Calculated properties

Within r²SCAN, Mn$_{5}$Si$_{3}$B (space group No. 36) is found to have a density of 5.68 g/cm³, an energy above competing phases of 173 meV/atom, a cohesive energy of 4.24 eV/atom and a states at Fermi level of 0.49 per eV per atom.

Within r²SCAN, SnSc$_{2}$O$_{5}$ (space group No. 58) is found to have a density of 3.85 g/cm³, an energy above competing phases of 170 meV/atom and a cohesive energy of 6.13 eV/atom.

Within r2SCAN+rVV10, Zn2P2S6 (space group C2/c) is found to have a density of 2.88 g/cm³, an energy above competing phases of 38 meV/atom and a cohesive energy of 3.37 eV/atom. Experimentally, Zn2P2S6 (monoclinic, C2/m) has a density of 3.24 g/cm³ (calculated from X-ray cell).

Th$_{2}$GaSiSe$_{2}$ (space group No. 71) was studied in r²SCAN, where its density equals 8.27 g/cm³, its cohesive energy equals 5.39 eV/atom and its states at Fermi level equals 0.368 per eV per atom.

Within r2SCAN+U, KMnW2O8 (space group P-1) is found to have a density of 5.23 g/cm³ and an energy above competing phases of 23 meV/atom.

Within r²SCAN, Mo$_{2}$W$_{2}$C$_{3}$O$_{2}$ (space group No. 166) is found to have a density of 10.63 g/cm³, an energy above competing phases of 35 meV/atom, a cohesive energy of 6.97 eV/atom and a states at Fermi level of 0.12 per eV per atom.

AuPtRu$_{3}$Ti$_{3}$ (space group No. 10) was studied in r²SCAN, where its density equals 11.63 g/cm³, its energy above competing phases equals 94 meV/atom, its cohesive energy equals 5.88 eV/atom and its states at Fermi level equals 0.44 per eV per atom.

Within r²SCAN, Sc2TeSe2 (space group R-3m) is found to have a density of 4.56 g/cm³ and a cohesive energy of 4.79 eV/atom.

Within r²SCAN, HfLu$_{2}$S$_{5}$ (space group No. 63) is found to have a density of 5.59 g/cm³, an energy above competing phases of 75 meV/atom and a cohesive energy of 5.78 eV/atom.

Cs2Na10Pt13Cu10 (space group C2/m) was studied in GGA-PBEsol, where its density equals 9.22 g/cm³, its energy above competing phases equals 44 meV/atom and its states at Fermi level equals 0.30 per eV per atom.

Within r²SCAN, Al$_{5}$CuO$_{8}$ (space group No. 212) is found to have a density of 4.22 g/cm³, an energy above competing phases of 109 meV/atom and a cohesive energy of 6.09 eV/atom.

Al$_{11}$LiNa$_{10}$O$_{22}$ (space group No. 8) was studied in r²SCAN, where its density equals 2.73 g/cm³, its energy above competing phases equals 32 meV/atom and its cohesive energy equals 5.39 eV/atom.

Ir$_{6}$LaPbNaB$_{7}$N$_{7}$Te$_{12}$ (space group No. 143) was studied in r2SCAN+rVV10, where its density equals 7.54 g/cm³, its energy above competing phases equals 122 meV/atom and its cohesive energy equals 5.41 eV/atom.

Pd$_{3}$LaSi (space group No. 99) was studied in GGA-PBEsol, where its density equals 8.85 g/cm³, its energy above competing phases equals 5 meV/atom and its states at Fermi level equals 0.58 per eV per atom.

Au3GeTe4 (space group I-42m) was studied in r2SCAN+rVV10, where its density equals 8.20 g/cm³, its energy above competing phases equals 83 meV/atom, its cohesive energy equals 3.19 eV/atom and its states at Fermi level equals 0.43 per eV per atom.

PbFCl-type BiOBr was studied in r2SCAN+D4, where its density equals 7.97 g/cm³ and its energy above competing phases equals -79 meV/atom. When it is measured, the density is 8.08 g/cm³ (tetragonal, 298 K).